First-principles data

According to DFT-r2SCAN, an In atom (bonded to 5 O; to 6 O without the defect; 2.57 Å from the defect) at an O vacancy holding one H (charge +1; as H on metal; the missing O was bonded to 2 In and 2 Ga; nearest metals Ga at 1.8 Å, Ga at 2.1 Å, In at 2.5 Å, In at 2.6 Å and In at 3.6 Å) in amorphous In-Ga-Zn oxide (In:Ga:Zn = 3:2:1) (remark: not checked against measurements; a learned potential made the glass; without the cell's charged background, about 0.2 eV higher per unit of positive charge; with the core hole its sign may differ) has an initial-state In 1s binding-energy shift (relative to its element's mean in the defect-free film) of 0.41 eV and an initial-state In 1s binding-energy shift (relative to the same atom without the defect) of 0.28 eV.